Crystal & Case & Method & Remark & Core-level Zr 3d binding-energy shift (relative to the same atom without the defect) [eV] & Initial-state part of the Zr 3d shift (relative to the same atom without the defect) [eV] & Final-state (screening) part of the Zr 3d shift (relative to the same atom without the defect) [eV] \\
\hline
o-Hf₀.₅Zr₀.₅O₂(100) on a-SiO₂ & Zr atom (bonded to 6 O at 1.99 to 2.26 Å; 2.1 Å from the defect's centre; 4.1 Å into the orthorhombic Hf0.5Zr0.5O2 from the interface) at an O vacancy (charge 0; 5.9 Å into the orthorhombic Hf0.5Zr0.5O2 from the interface) in a stack & PBEsol ΔSCF on HSE06 geometries & atoms' shifts narrowly missed their lab check; one small model of the interface; the alloy is an ordered stand-in & -0.75 & -0.25 & -0.50 \\